First-principles data

r²SCAN+rVV10 predicts that a free-standing (001) film of 4 cation layers cut from non-polar orthorhombic (Pbcn) HfO2 (indexed on a 4.9 × 5.7 × 5.2 Å cell, bare) (remark: not checked against measurements) has a distance between cation planes 1 and 2, counting inward from the surface (average of top and bottom faces) of 2.550 Å and a distance between cation planes 2 and 3, counting inward from the surface (average of top and bottom faces) of 2.650 Å. r²SCAN-D4//ωB97X-D3(BJ) predicts that the gas-phase dissociative ionization e⁻ + 2-C5F8 → CF3CCCF2 + CF3⁺ + 2 e⁻ (parent molecule: octafluoro-2-pentyne) has a thermodynamic threshold (T = 0 K) of 12.24 eV. DFT-LDA gives wurtzite GaN with 4.17% of the anions replaced by P (stress-free, Ga48P2N46 cell) (remark: not checked against measurements) a longitudinal bulk acoustic wave velocity along the c axis, open circuit of 8.04 km/s. ωB97M-V/C-PCM//B3LYP-D4 predicts that the aqueous cleavage of the Si-Si bond of SiH-Si across the dimer of a nine-atom cage cut from Si(100) and capped with H (a cluster model of silicon) by HF (3 further explicit waters, etchant at 1 mol/L, direct path with no adduct) (remark: this method missed its lab check; no saddle was found, so a constrained structure stands in for it) has a Gibbs energy of the first transition state relative to the separated reactants (Si-F forms, Si-Si breaks and 2 H transfers, 25 °C) of 109.8 kJ/mol. ωB97X-D3(BJ) gives gaseous Ta(vinyl)F4⁻ (doublet, anion of: tetrafluoro(vinyl)tantalum) a zero-point energy correction of 1.282 eV. r²SCAN+rVV10 predicts that the etch step (*Si)GeCl3 + Cl(g) → *Si• + GeCl4(g) (Cl• breaking the last Ge-Si back bond, from the Ge side; once the site has reacted with 2 Cl2; Ge in place of the reacting Si atom) on Si(100)-(2×1), with one Cl on each dimer atom (1.18 nm² cell) (remark: this method missed its lab check on barriers; a lower path may exist; includes the strain of a crowded layer; semilocal DFT tends to lower or remove radicals' barriers; without the halogen atom's spin-orbit coupling) has an ETS − E_separated reactants of 0.05 eV. harmonic free energies on rev-vdW-DF2 predicts that NH3 adsorbed on Ru(0001) (1.02 nm² cell) (remark: rough, and ignores reactions) has an equilibrium coverage at 200 °C and 10 Pa NH3 of 1.0 per nm², an equilibrium coverage at 300 °C and 10 Pa NH3 of 0.0 per nm² and an equilibrium coverage at 400 °C and 10 Pa NH3 of 0.0 per nm². LAK gives SrPdCd2 [Cmcm] (r2SCAN structure, axes a < c < b) a ρ₀λ product along a (constant mean free path approximation) of 14.1 ×10⁻¹⁶ Ω m², a (ρ₀λ)_b, constant mean free path of 24.8 ×10⁻¹⁶ Ω m², a resistivity–mean free path product for transport along c, constant-λ approximation of 11.8 ×10⁻¹⁶ Ω m² and a resistivity scaling figure of merit ρλ (constant-λ approximation, from orientation-averaged σ) of 15.3 ×10⁻¹⁶ Ω m². HSE06 hybrid DFT gives interstitial Ru in α-SnO [P4/nmm] (with the pure elements as reservoirs) (remark: an unsure finite-size correction; a lower state may be missing; a hybrid suits this metal reservoir poorly; not checked against measurements) a formation energy ΔEf with the Fermi level at the center of the bandgap of 2.92 eV, a q minimizing the formation energy E_f(q) at EF = Eg/2 above the VBM of 1 e, a formation energy (charge +2, Fermi level at VBM) of 2.59 eV, a formation energy (charge +1, Fermi level at VBM) of 2.75 eV and a formation energy (charge 0, Fermi level at VBM) of 3.05 eV. optB88-vdW//rev-vdW-DF2 gives SiHCl3 adsorbed on Si-terminated Mo3Si(110) (remark: the same calculation in rev-vdW-DF2 missed its lab check) an adsorption energy E_ads (negative = bound) of -0.56 eV and a ΔEf (vs. HCl(g), SiH4(g), H2(g)) of -3.06 eV. r²SCAN+rVV10 predicts that Pca2₁ ZrO2 with 6.25% In on cation sites, compensated by vacancies on 1.56% of O sites ((001) film at 0% biaxial strain, one quasi-random Zr30In2O63 cell) has an average Born effective charge of In of 3.66 e, an average Born effective charge of Zr of 5.34 e and an average Born effective charge of O of -2.66 e. HSE06 at r²SCAN's lattice predicts that Mg on the Al site complexed with C on the Al site in corundum (Al2O3) (charge 0, C1 symmetry, local vibrational mode: the highest of 3, mainly a stretch of O-C) (remark: its lab check passed, but had no case like this) has a harm. freq. of 1515 cm^-1. r2SCAN meta-GGA gives As on the In site in ZnInGaO4 [R3m] (ordered model, neutral) an off-centre shift of arsenic relative to the lattice site of 0.19 Å. r²SCAN+rVV10 predicts that a full inhibitor layer of butanethiol (bound by BuSH → C4H9S* + ½ H2) on bare (100) face of TiN (1.78 nm² cell, 5.6 molecules per nm²) (remark: its electronic state is in doubt) has a mean d(S-Ti) of the bonds to the surface of 2.59 Å, a mean Bader charge of the largest adsorbed fragment of a molecule of -0.51 e and a change in the cell's dipole moment from the uninhibited surface (positive if its positive end points outward) of -0.95 e Å. B2GP-PLYP-D3(BJ)//ωB97X-D3(BJ) predicts that the gas-phase dissociative ionization e⁻ + C4F10 → n-C4F9⁺ + F + 2 e⁻ (parent molecule: decafluorobutane) (remark: this method's mean absolute error is over its lab check's limit) has a thermodynamic threshold (T = 0 K) of 14.18 eV. r²SCAN-D4/SMD//B3LYP-D4 gives the aqueous cleavage of the Si-Ge bond of Si(GeH3)F2-GeH3 (a cluster model of SiGe) by water (3 further explicit waters, in pure water, associative path) (remark: this method missed its lab check) a G_rel of the reactant complex (RC) at 25 °C, with the infinitely separated reactants set to zero of 20.3 kJ mol⁻¹, a free energy of TS1 with respect to the isolated reactants at 25 °C (Si–O formation with 2 H transfers) of 40.0 kJ mol⁻¹, a G_rel of the 1st intermediate (adduct, T = 25 °C, referenced to separated reactants) of 22.6 kJ mol⁻¹, a G(TS2) − G(separated reactants) for the Si–Ge bond-breaking step at 25 °C of 56.5 kJ mol⁻¹, a free energy of intermediate 2, with the bond cleaved and a new group on the centre, relative to the isolated reactants at 25 °C of 33.2 kJ mol⁻¹ and a ΔG of the product complex vs. separated reactants (25 °C) of -87.5 kJ mol⁻¹.